Computed values

Crystal; Case; Functional; Remark; Result
isolated neutral H–Lu atom pair; lowest electronic state found, relative to the separate atoms; scalar-relativistic r2SCAN; not checked against measurements; "interatomic potential at 0.3 Å 484.3 eV; interatomic potential at 0.35 Å 330.1 eV; interatomic potential at 0.4 Å 233.5 eV; interatomic potential at 0.45 Å 169.1 eV; interatomic potential at 0.5 Å 124.6 eV; interatomic potential at 0.6 Å 69.89 eV"
isolated neutral K–Tl atom pair; lowest electronic state found, relative to the separate atoms; scalar-relativistic PBE0; "not checked against measurements; lacks spin-orbit coupling, which matters here"; "interatomic potential at 2.8 Å -0.013 eV; interatomic potential at 3 Å -0.307 eV"
isolated neutral Ne–Cs atom pair; lowest electronic state found, relative to the separate atoms; scalar-relativistic MP2; not checked against measurements; interatomic potential at 3.25 Å 0.066 eV
isolated neutral Cl–Cr atom pair; lowest electronic state found, relative to the separate atoms; scalar-relativistic MP2; "not checked against measurements; less sure, as one determinant describes the pair poorly"; interatomic potential at 2 Å -3.009 eV
isolated neutral B–Ti atom pair; lowest electronic state found, relative to the separate atoms; scalar-relativistic MP2; not checked against measurements; "interatomic potential at 0.1 Å 8160.6 eV; interatomic potential at 0.125 Å 5738.9 eV; interatomic potential at 0.15 Å 4244.2 eV; interatomic potential at 0.2 Å 2523.8 eV; interatomic potential at 0.25 Å 1593.2 eV; interatomic potential at 0.3 Å 1051.6 eV"
isolated neutral Nb–Ir atom pair; lowest electronic state found, relative to the separate atoms; scalar-relativistic r2SCAN; "not checked against measurements; lacks spin-orbit coupling, which matters here"; "interatomic potential at 1.1 Å 137.9 eV; interatomic potential at 1.2 Å 82.39 eV; interatomic potential at 1.3 Å 47.84 eV; interatomic potential at 1.4 Å 26.21 eV; interatomic potential at 1.5 Å 12.85 eV; interatomic potential at 1.6 Å 4.690 eV"
an isolated pair of neutral Ta and Au atoms; lowest electronic state found, relative to the separate atoms; scalar-relativistic PBE0; not checked against measurements; interatomic potential at 1 Å 304.2 eV
isolated neutral Ni–Bi atom pair; lowest electronic state found, relative to the separate atoms; scalar-relativistic r2SCAN; "not checked against measurements; lacks spin-orbit coupling, which matters here"; "interatomic potential at 1 Å 196.3 eV; interatomic potential at 1.1 Å 123.2 eV; interatomic potential at 1.2 Å 77.53 eV; interatomic potential at 1.3 Å 48.65 eV; interatomic potential at 1.4 Å 30.48 eV; interatomic potential at 1.5 Å 18.91 eV"
isolated neutral Si–Hg atom pair; lowest electronic state found, relative to the separate atoms; scalar-relativistic Hartree-Fock; not checked against measurements; "interatomic potential at 2 Å 2.040 eV; interatomic potential at 2.2 Å 0.771 eV; interatomic potential at 2.4 Å 0.222 eV"
an isolated pair of neutral Mg and La atoms; lowest electronic state found, relative to the separate atoms; scalar-relativistic Hartree-Fock; not checked against measurements; "interatomic potential at 0.6 Å 740.3 eV; interatomic potential at 0.7 Å 450.6 eV; interatomic potential at 0.8 Å 280.0 eV; interatomic potential at 0.9 Å 182.6 eV; interatomic potential at 1 Å 125.8 eV; interatomic potential at 1.1 Å 90.40 eV"
isolated neutral Ne–Tc atom pair; lowest electronic state found, relative to the separate atoms; scalar-relativistic LDA; not checked against measurements; "interatomic potential at 0.5 Å 861.4 eV; interatomic potential at 0.6 Å 468.8 eV; interatomic potential at 0.7 Å 265.4 eV; interatomic potential at 0.8 Å 159.6 eV; interatomic potential at 0.9 Å 101.1 eV; interatomic potential at 1 Å 65.75 eV"
isolated neutral F–Ru atom pair; lowest electronic state found, relative to the separate atoms; scalar-relativistic LDA; not checked against measurements; "interatomic potential at 0.5 Å 785.1 eV; interatomic potential at 0.6 Å 421.5 eV; interatomic potential at 0.7 Å 229.9 eV; interatomic potential at 0.8 Å 130.0 eV; interatomic potential at 0.9 Å 75.67 eV; interatomic potential at 1 Å 43.97 eV"
an isolated pair of neutral Br and Kr atoms; lowest electronic state found, relative to the separate atoms; scalar-relativistic r2SCAN; not checked against measurements; "interatomic potential at 2.2 Å 2.091 eV; interatomic potential at 2.4 Å 0.882 eV; interatomic potential at 2.6 Å 0.318 eV; interatomic potential at 2.8 Å 0.073 eV; interatomic potential at 3 Å -0.022 eV"
isolated neutral Al–Ar atom pair; lowest electronic state found, relative to the separate atoms; scalar-relativistic LDA; not checked against measurements; "interatomic potential at 2.6 Å 0.054 eV; interatomic potential at 2.8 Å -0.045 eV; interatomic potential at 3 Å -0.083 eV; interatomic potential at 3.25 Å -0.089 eV"
an isolated pair of neutral Cl and Se atoms; lowest electronic state found, relative to the separate atoms; scalar-relativistic LDA; not checked against measurements; "interatomic potential at 0.5 Å 1131.1 eV; interatomic potential at 0.6 Å 621.2 eV; interatomic potential at 0.7 Å 369.4 eV; interatomic potential at 0.8 Å 235.0 eV; interatomic potential at 0.9 Å 154.2 eV; interatomic potential at 1 Å 101.3 eV"
isolated neutral Ar–Br atom pair; lowest electronic state found, relative to the separate atoms; scalar-relativistic ωB97M-V; not checked against measurements; "interatomic potential at 0.2 Å 11556.9 eV; interatomic potential at 0.25 Å 7070.3 eV; interatomic potential at 0.3 Å 4598.6 eV; interatomic potential at 0.35 Å 3165.6 eV; interatomic potential at 0.4 Å 2283.6 eV; interatomic potential at 0.45 Å 1673.4 eV"